## gas-phase oxidative-addition TS for RhCl(PF₃)₂ + N₂H₄ → Rh(NH₂)₂Cl(PF₃)₂, on the singlet potential energy surface
ωB97X-D3(BJ) results
remark: spin-contaminated
r_N–N (bond being broken): 2.05 Å
N-N Mayer bond order (breaking bond): 0.55
Rh-N distance (shorter forming bond): 1.99 Å
Rh-N Mayer bond order (shorter forming bond): 0.73
Rh-N distance (longer forming bond): 2.21 Å
Rh-N Mayer bond order (longer forming bond): 0.59

## initial complex formed between Ru(CO)$_3$ and N$_2$H$_4$ in the gas phase before the oxidative-addition step that yields Ru(NH$_2$)$_2$(CO)$_3$, singlet
ωB97X-D3(BJ) results
distance between the two N atoms of the breaking bond: 1.43 Å
MBO of the breaking N–N bond: 1.07
ruthenium–nitrogen distance of the shorter bond formed during the reaction: 2.20 Å
MBO of the shorter Ru–N bond formed by the reaction: 0.33
Ru–N distance for the longer bond formed in the reaction: 3.07 Å
Ru-N Mayer index, longer of the reaction's new bonds: 0.00